crystal; system; method; remark; shortest nonbonded Si···F distance between adsorbate Si and surface F [angstrom]; maximum adsorption-induced Si–Cl bond length change [angstrom]
SiCl4 adsorbed at the a-SiO2 surface with an F density of 4.1 per nm²; adsorbed as the whole molecule, 0.69 per square nanometre; r2SCAN+rVV10; "one small patch, and a learned potential made the glass; the surface is metastable, as it has a lower form"; 3.19; -0.007